First-principles data

RPA@r²SCAN run on rubidium (Rb) [I4/mmm] finished: E − E_bcc = 0.88 meV atom⁻¹